Computed values

Task: estimate the B2GP-PLYP-D3(BJ)//ωB97X-D3(BJ) result for the gas-phase dissociative ionization e⁻ + BMe2Cl → BMeCl⁺ + CH3 + 2 e⁻ (remark: not checked against measurements).
Answer: thermochemical onset at 0 K 11.03 eV

Task: estimate the ωB97M-V//ωB97X-D3(BJ) result for the gas-phase dissociation SnHMe3⁺ → SnHMe2⁺ + CH3 (remark: not checked against measurements).
Answer: E_diss at 0 K 0.75 eV

Task: estimate the HSE06 (relaxed in HSE06) + transition-state theory with r2SCAN prefactors result for an O vacancy in amorphous In-Zn oxide (In:Zn = 2:1) (168-atom sample no. 7) (remark: a learned potential made the glass; not checked against measurements; corrected for the glass's own relaxation).
Answer: activation energy Ea for diffusion of the defect with charge +2 between 100 and 400 °C 1.24 eV and base-10 logarithm of the diffusivity prefactor D0 in cm²/s in the +2 charge state, 100–400 °C -1.5

Task: estimate the HSE06 at r2SCAN's lattice result for C on Si's site next to Pt on Si's site in diamond cubic Si (space group Fd-3m) (charge 0, C3v symmetry, local vibrational mode: the highest of 2, 2-fold degenerate).
Answer: vibrational wavenumber in the harmonic approximation using a cell with 64 sites and a single k point 675 1/cm

Q: What does scalar-relativistic CCSD(T) give for a single gas-phase pair of neutral Si and Sc atoms (lowest electronic state found, unrestricted calculation) (remark: unlike r2SCAN's)?
A: The net unpaired electron count at an internuclear distance of 2.2 Å is 3.

Task: estimate the RPBE ΔSCF on r2SCAN+rVV10 geometries result for an S atom (in OS; bonded to O, and to 3 Rh of the surface) of reacted SOCl2 (split into OS (on Rh) and 2 × Cl (on Rh)) on clean Rh(111) (surface concentration Γ = 1.01 nm⁻²) (remark: not checked against measurements; other products may be lower).
Answer: S 2p3/2 core-electron binding energy shift (ΔCEBE) relative to S attached to O and 2 Cl in an isolated SOCl2 molecule, after adding the adsorbate-free slab's work function -5.19 eV

Task: estimate the harmonic transition-state theory on RPBE//rev-vdW-DF2 result for AlH3F* → AlH3* + F* on Al/Rh-terminated RhAl(110).
Answer: base-10 logarithm of the forward reaction rate constant in s⁻¹ at 200 °C 0.2, base-10 logarithm of the forward reaction rate constant in s⁻¹ at 300 °C 2.5, base-10 logarithm of the forward reaction rate constant in s⁻¹ at 400 °C 4.1 and log10 of the reverse rate constant in s⁻¹ at 300 °C, per site at unit coverages 8.6

Task: estimate the DD-r2SCAN result for a complex of a fluorine interstitial and a magnesium substitutional on gallium in hexagonal GaN (ground-state configuration in each charge state) (remark: not checked against measurements).
Answer: relaxation volume of the defect with charge 0 12.2 Å^3, formation energy sensitivity to equibiaxial tensile strain in the (001) plane for the defect with charge 0, ∂E_form/∂ε -155 meV/%, minimum ∂E_form/∂ε over orientations, uniaxial tension along [100] with lateral relaxation, charge state 0 -58 meV/% and highest slope of formation energy vs. tensile strain among defect orientations, uniaxial stress along [100], charge 0 -41 meV/%